Sr3HgIn in Cmcm | r2SCAN meta-GGA | permittivity at 633 nm (ε1): -8.3 | permittivity at 633 nm (ε2): 8.4
Mo3Ta in Cmmm | r2SCAN meta-GGA | permittivity at 633 nm (ε1): -2.2 | permittivity at 633 nm (ε2): 24
Sc3Hf2Al3 in Immm | r2SCAN meta-GGA | permittivity at 633 nm (ε1): 2.9 | permittivity at 633 nm (ε2): 26
Pt6LaCa5 in Cmmm | r2SCAN meta-GGA | permittivity at 633 nm (ε1): -12 | permittivity at 633 nm (ε2): 19